Simulation summary

Task: estimate the r2SCAN result for an O-for-N substitution (ON) (next to 6 Zr) in Hf3Zr4N7 [P-1] (1/14 substitution).
Answer: density of states within about 0.4 eV of the Fermi energy 0.306 states/eV per atom